First-principles data

HSE06 hybrid DFT run on Pt2Ag3 (I4/mmm, no. 139) finished: elastic constant C33 = 179.0 GPa, elastic constant C44 = 56.79 GPa, Poisson's ratio (Hill average) = 0.362, longitudinal speed of sound in a polycrystal = 3.751 km/s, transverse speed of sound in a polycrystal = 1.746 km/s, elastic Debye temperature = 230.3 K
r2SCAN meta-GGA run on Lu2BiO2 (I4/mmm, no. 139) finished: elastic constant C33 = 128.9 GPa, elastic constant C44 = 21.58 GPa, Poisson's ratio (Hill average) = 0.300, longitudinal speed of sound in a polycrystal = 3.550 km/s, transverse speed of sound in a polycrystal = 1.896 km/s, elastic Debye temperature = 236.3 K
DFT (PBEsol) run on SrB2S4 (R-3, no. 148) finished: elastic constant C33 = 25.48 GPa, elastic constant C44 = 4.11 GPa, Poisson's ratio (Hill average) = 0.335
DFT (PBEsol) run on CuAg4Zn4 (I4/mmm, no. 139) finished: elastic constant C33 = 127.6 GPa, elastic constant C44 = 53.23 GPa, Poisson's ratio (Hill average) = 0.409, longitudinal speed of sound in a polycrystal = 3.961 km/s, transverse speed of sound in a polycrystal = 1.556 km/s, elastic Debye temperature = 214.0 K
DFT (PBEsol) run on YAgO2 (R-3m, no. 166) finished: elastic constant C33 = 268.9 GPa, elastic constant C44 = 10.01 GPa, Poisson's ratio (Hill average) = 0.379
DFT (PBEsol) run on KAuSe2 (P4/mbm) finished: elastic constant C33 = 93.42 GPa, elastic constant C44 = 8.03 GPa, Poisson's ratio (Hill average) = 0.293, longitudinal speed of sound in a polycrystal = 2.537 km/s, transverse speed of sound in a polycrystal = 1.374 km/s, elastic Debye temperature = 151.9 K
r2SCAN meta-GGA run on TaWNb2Si4P4 (I4mm, no. 107) finished: elastic constant C33 = 420.9 GPa, elastic constant C44 = 104.5 GPa, Poisson's ratio (Hill average) = 0.227, longitudinal speed of sound in a polycrystal = 6.956 km/s, transverse speed of sound in a polycrystal = 4.133 km/s, elastic Debye temperature = 553.7 K
HSE06 hybrid DFT run on Ac2SH4 (R-3m, no. 166) finished: elastic constant C33 = 121.2 GPa, elastic constant C44 = 30.80 GPa, Poisson's ratio (Hill average) = 0.244, longitudinal speed of sound in a polycrystal = 4.200 km/s, transverse speed of sound in a polycrystal = 2.445 km/s, elastic Debye temperature = 317.8 K
DFT-LDA run on Ru2CuAl (P4/mmm, no. 123) finished: elastic constant C33 = 332.5 GPa, elastic constant C44 = 186.4 GPa, Poisson's ratio (Hill average) = 0.296, longitudinal speed of sound in a polycrystal = 6.496 km/s, transverse speed of sound in a polycrystal = 3.497 km/s, elastic Debye temperature = 500.7 K
HSE06 hybrid DFT run on Au3Pd (I4/mmm, no. 139), in the Au3Cu lattice finished: elastic constant C33 = 214.0 GPa, elastic constant C44 = 54.71 GPa, Poisson's ratio (Hill average) = 0.405, longitudinal speed of sound in a polycrystal = 3.625 km/s, transverse speed of sound in a polycrystal = 1.447 km/s, elastic Debye temperature = 192.4 K
DFT (PBEsol) run on ordered Pb2MgSe2.5Te0.5 (P-3m1, no. 164) finished: elastic constant C33 = 85.15 GPa, elastic constant C44 = 41.34 GPa, Poisson's ratio (Hill average) = 0.272, longitudinal speed of sound in a polycrystal = 3.588 km/s, transverse speed of sound in a polycrystal = 2.007 km/s, elastic Debye temperature = 222.7 K
DFT (PBEsol) run on ordered Ga0.25Al0.75N (R3m, no. 160) finished: elastic constant C33 = 428.5 GPa, elastic constant C44 = 99.08 GPa, Poisson's ratio (Hill average) = 0.257, Vickers hardness (empirical estimate) = 17.43 GPa, longitudinal speed of sound in a polycrystal = 9.381 km/s, transverse speed of sound in a polycrystal = 5.366 km/s